{"compound": "oxygen vacancy (V_O) in amorphous indium gallium zinc oxide with In:Ga:Zn = 1:1:2", "system": "162-atom model no. 4", "method": "r2SCAN + transition-state theory", "remark": "a learned potential made the glass; not checked against measurements; corrected for the glass's own relaxation", "activation energy of the defect's diffusivity (charge +2, 100 to 400 °C) [eV]": 1.24, "log10 of the diffusivity's Arrhenius prefactor in cm²/s (charge +2, 100 to 400 °C)": -1.4}